Simulation summary

Within r2SCAN, for the best-conducting or the mean polarisation, Th<sub>5</sub>Cu<sub>6</sub> (space group Cmmm) is found to have a lowest plasmon energy ħω_p (highest-conductivity or averaged polarization) of 13.66 eV.